According to r2SCAN + spin-orbit coupling, Ag2HgSnTe2Se2 (C2) (remark: The undoped crystal's own electrons and holes change the coefficient by 10 μV/K or more up to 10¹⁹ per cm³ at 300 K, up to 10¹⁹ at 600 K and up to 10²⁰ at 900 K, and the second set's often at heavier doping and lower temperature too. Those values, of which some even have their sign reversed, hang on the gap, and on giving electrons and holes the same relaxation time. r2SCAN usually makes a gap too narrow. HSE06 gives these bands a gap of 0.32 eV) has an intrinsic σ/τ along the most conductive axis at 300 K of 0.30 ×10¹⁸ per Ω m s, an intrinsic σ/τ along the most conductive axis at 600 K of 1.2 ×10¹⁸ per Ω m s, an intrinsic σ/τ along the most conductive axis at 900 K of 2.7 ×10¹⁸ per Ω m s, an undoped σ/τ along the second-best conducting axis at 300 K of 0.29 ×10¹⁸ per Ω m s, an undoped σ/τ along the second-best conducting axis at 600 K of 1.2 ×10¹⁸ per Ω m s and an undoped σ/τ along the second-best conducting axis at 900 K of 2.5 ×10¹⁸ per Ω m s.
At the r²SCAN level, ZnGaON (Pca21) shows a static dielectric constant κ of 9.7.
According to r2SCAN + spin-orbit coupling, InAlTe2 (I4/mcm) (remark: The undoped crystal's own electrons and holes change the coefficient by 10 μV/K or more up to 10¹⁹ per cm³ at 300 K, up to 10¹⁹ at 600 K and up to 10²⁰ at 900 K, and the second set's often at heavier doping and lower temperature too. Those values hang on the gap, and on giving electrons and holes the same relaxation time. r2SCAN usually makes a gap too narrow. HSE06 gives these bands a gap of 0.18 eV) has a thermopower S (undoped, T = 300 K) of 70 μV/K, a thermopower S (undoped, T = 600 K) of 39 μV/K and a thermopower S (undoped, T = 900 K) of 14 μV/K.
According to r2SCAN+rVV10 and r2SCAN, Ta2Mo2O11 (#166) has a frequency of the most intense Raman mode of 766 cm-1, an area percentage of the strongest Raman peak of 31, a Raman scattering efficiency of the most intense mode of 630 ×10⁻⁹ per cm per sr, a total Raman efficiency S_tot of 2000 ×10⁻⁹ per cm per sr and a mean optical dielectric constant of 4.20.